Calculated properties

oxygen vacancy near the a-HfO2/a-In2O3 interface, 6.5 Å into the amorphous In2O3 from interface 1, total charge 0, reaction: the O vacancy + H2 → 2 H on its cations / DFT-r2SCAN (remark: one path at one site in one model; more than one step, with one saddle converged; not checked against measurements) / energy of the transition state relative to the neutral site alone and H2 in the gas: 1.18 eV
CoCl2(10-14) plus one CoCl2 unit, reaction Co* + pyridine(g) → Co(py)* (py = pyridine) at the added Co atom (originally bonded to 4 Cl), 1.49 nm² slab cell / HSE06-D3(BJ)//r²SCAN+rVV10 (remark: not checked against measurements) / reaction energy of the ligand's uptake: -2.09 eV